Simulation summary

intermetallic CaLa9Y2 (P4/mmm), neutral antisite Ca on the La sublattice (site 1 of 4), supercell size: 24 atoms, reference: pure elements
functional: DFT-r2SCAN
energy of formation: -0.03 eV

intermetallic Fe4Co3Ni3 (Pm), neutral Ni-site vacancy (next to 4 Co, 6 Fe and 2 Ni), supercell size: 40 atoms, reference: pure elements
functional: MS-PBEl
remark: doubtful: it includes the strain energy of another functional's geometry
energy of formation: 1.10 eV

Ga4AlP3Sb2 (Cm), neutral native Ga interstitial, supercell size: 30 atoms, reference: pure elements
functional: PET-OMAD-S (machine-learned potential)
energy of formation: 1.82 eV

hafnium tantalum aluminum carbide (Hf3TaAl2C2) (P3m1), neutral native C interstitial, supercell size: 32 atoms, reference: pure elements
functional: DFT-PBEsol
energy of formation: 0.98 eV

barium tin sulfide (Ba3SnS4) (Pmm2), neutral antisite S on the Sn sublattice, supercell size: 32 atoms, reference: pure elements
functional: DFT-PBEsol
energy of formation: 0.59 eV

ordered Sn0.5Ge0.5 (P-6m2), neutral antisite Ge on the Sn sublattice (site 1 of 3), Ge-rich limit, 36-atom supercell
functional: SevenNet-l3i5 (machine-learned potential)
energy of formation: 0.10 eV

intermetallic Ti2AlSn (P4/mmm), neutral C interstitial, supercell size: 32 atoms, reference: pure elements
functional: r2SCAN+rVV10
energy of formation: -0.61 eV

Ga8Te4SeS3 (Pm), neutral H interstitial, supercell size: 32 atoms, reference: pure elements
functional: r2SCAN+D3(BJ)
energy of formation: 1.38 eV

calcium ruthenium oxide (Ca6RuO8) (I4/mmm), neutral O-site vacancy (5-fold site), supercell size: 30 atoms, reference: pure elements
functional: DFT-PBEsol
energy of formation: 4.79 eV

ordered Sn0.3125Ge0.3125Si0.375 (P1), neutral Sn-site vacancy (site 3 of 5), supercell size: 32 atoms, reference: pure elements
functional: DFT-HSE06
remark: doubtful: it includes the strain energy of another functional's geometry
energy of formation: 2.08 eV

Ca5Zn2Al (Fmmm), neutral Al vacancy, 32-atom cell, from the pure elements
functional: DFT-PBEsol
energy of formation: 0.91 eV

UAsS (P4/nmm), neutral H interstitial, 24-atom cell, from the pure elements
functional: DFT-r2SCAN
energy of formation: 1.47 eV

intermetallic Ca2Mg3Ga (R-3m), neutral Mg-site vacancy, supercell size: 24 atoms, reference: pure elements
functional: TM
remark: doubtful: it includes the strain energy of another functional's geometry
energy of formation: 1.14 eV

Hg3Zn5S5Se3 (P3m1), neutral Se-site vacancy (next to 4 Zn), supercell size: 48 atoms, reference: pure elements
functional: DFT-PBEsol
energy of formation: 3.58 eV

Mg3ZrIr4 (P4/mmm), neutral Mg vacancy (site 3 of 3), 32-atom cell, from the pure elements
functional: DFT-HSE06
remark: doubtful: it includes the strain energy of another functional's geometry
energy of formation: 3.93 eV

InAlB2P4 (Pmm2), neutral P-site vacancy (site 1 of 3), supercell size: 32 atoms, reference: pure elements
functional: PET-OMat-S (machine-learned potential)
energy of formation: 2.09 eV

ordered Sn0.125Ge0.75Si0.125 (R3), neutral Sn-site vacancy, supercell size: 32 atoms, reference: pure elements
functional: LAK
remark: doubtful: it includes the strain energy of another functional's geometry
energy of formation: 1.35 eV

Ba3Ti2MnO9 (P-3m1), neutral O interstitial, 45-atom cell, from the pure elements
functional: DFT-HSE06
remark: doubtful: it includes the strain energy of another functional's geometry
energy of formation: 2.07 eV

Fe3Ni4Ga (I4/mmm), neutral Ga vacancy, 32-atom cell, from the pure elements
functional: DFT-r2SCAN
energy of formation: 2.01 eV

iridium nickel selenide (IrNiSe4) (C2/m), neutral Se-site vacancy (next to 2 Ir and 1 Ni), supercell size: 36 atoms, reference: pure elements
functional: HSE06+D3(BJ)
remark: doubtful: it includes the strain energy of another functional's geometry
energy of formation: 2.21 eV

GaAl4PSb4 (Cm), neutral Al-site vacancy (next to 4 Sb), supercell size: 30 atoms, reference: pure elements
functional: DFT-PBEsol
energy of formation: 2.38 eV

intermetallic W3Pt11 (Pm), neutral Pt-site vacancy (site 2 of 6), Pt-rich limit, 28-atom supercell
functional: rMS-RPBEl
remark: doubtful: it includes the strain energy of another functional's geometry
energy of formation: 2.06 eV

lutetium fluoride (LuF3) (Pm-3m), neutral H interstitial, Lu-rich limit, 32-atom supercell
functional: DFT-PBEsol
energy of formation: 2.29 eV

ordered Hf0.5Zr0.5Ni2 (F-43m), neutral antisite Hf on the Ni sublattice, supercell size: 24 atoms, reference: pure elements
functional: DFT-HSE06
remark: doubtful: it includes the strain energy of another functional's geometry
energy of formation: 0.70 eV

Ge6S3Se2Te (Cm), neutral antisite Te on the Se sublattice (site 2 of 2), supercell size: 36 atoms, reference: pure elements
functional: PET-MAD-S 1.6 (machine-learned potential)
remark: doubtful: it relaxed to a cell whose proportions differ from the given one's by over 8%
energy of formation: 0.37 eV

HfZrAsP (P-3m1), neutral Hf-site vacancy, supercell size: 32 atoms, reference: pure elements
functional: MS-PBEl
remark: doubtful: it includes the strain energy of another functional's geometry
energy of formation: 3.41 eV

europium rhodium aluminum silicide (EuRhAl4Si2) (P4/mmm), neutral Rh-site vacancy, supercell size: 32 atoms, reference: pure elements
functional: MACE-MPA-0 (machine-learned potential)
energy of formation: 3.68 eV

cadmium mercury zinc telluride (CdHgZnTe3) (P3m1), neutral Te-site vacancy (site 1 of 6), supercell size: 36 atoms, reference: pure elements
functional: DFT-PBEsol
energy of formation: 1.86 eV

scandium indium zinc selenide (ScInZnSe3) (Cmcm), neutral antisite In on the Zn sublattice, supercell size: 36 atoms, reference: pure elements
functional: DFT (LDA)
energy of formation: 1.48 eV

In4GaAsSb4 (Imm2), neutral Sb-site vacancy (site 3 of 4), supercell size: 30 atoms, reference: pure elements
functional: vdW-DF2
remark: doubtful: it includes the strain energy of another functional's geometry
energy of formation: 0.59 eV

intermetallic CaLaY2Ru (P4/mmm), neutral La-site vacancy, supercell size: 30 atoms, reference: pure elements
functional: PET-OMAD-S (machine-learned potential)
energy of formation: 1.93 eV

cobalt aluminum silicide (CoAl6Si2) (P31m), neutral antisite Al on the Si sublattice, supercell size: 27 atoms, reference: pure elements
functional: optB86b-vdW
remark: doubtful: it includes the strain energy of another functional's geometry
energy of formation: 0.42 eV